Computed values

## AgC2F6O6S2 (space group P-1), free-standing 2D crystal, 2 layers
r2SCAN+rVV10 results
electron work function: 7.01 eV

## C2N4Si (space group Pn-3m)
MACE-MPA-0 (machine-learned potential) results
heat of formation: -0.30 eV per atom

## SbSeCl (space group P21/m)
r2SCAN+D3(BJ) results
remark: doubtful: it relaxed to a cell whose proportions differ from the given one's by over 8%
volume: 28.4 A^3/atom

## SrMg4 (space group I4/m), (110) surface, 5.1 Å film
HSE06 results
remark: doubtful: it includes the strain energy of another functional's geometry
surface formation energy: 0.61 J/m2

## AlCuLaSi2 (space group I-4m2), neutral vacant Al site, 25-atom cell
r2SCAN+SOC results
density of electronic states g(E) within roughly 0.4 eV on either side of the Fermi level: 0.412 states/eV per atom

## Ba2Ga4Pt5 (space group Fmmm), Zn atom occupying a Ga lattice site, 1 in 12
rev-vdW-DF2 results
remark: doubtful: it includes the strain energy of another functional's geometry
substitutional energy: 0.28 eV

## Ag6CaLa2 (space group P6/mmm)
PET-OMat-S (machine-learned potential) results
heat of formation: -0.30 eV per atom

## Ta3W2C5 (space group Immm), (010) surface, 8.8 Å film
rev-vdW-DF2 results
calculated E_gap: 0.00 eV

## MgPb3Sn2Te6 (space group P-1), neutral vacant Pb site (site 2 of 2), 36-atom cell
optB86b-vdW results
calculated largest energy gap near the Fermi level: 0.687 eV
calculated ε(lowest unoccupied) − ε(highest occupied): 0.000 eV

## 8H-ZnS (space group P63mc), W substituting for Zn (site 4 of 4), 1 in 24
HSE06 results
calculated largest energy gap near the Fermi level: 1.982 eV
calculated ε(lowest unoccupied) − ε(highest occupied): 0.804 eV
expt.: undoped ZnS (8H, P63mc): band gap 3.83 eV

## Ag2GeTe3(010) (space group Imm2), 13.1 Å film
LDA results
remark: doubtful: it includes the strain energy of another functional's geometry
surface formation energy: 0.30 J/m2

## Ge3NiPt2Ti3 (space group Imm2)
TM results
calculated E_gap: 0.72 eV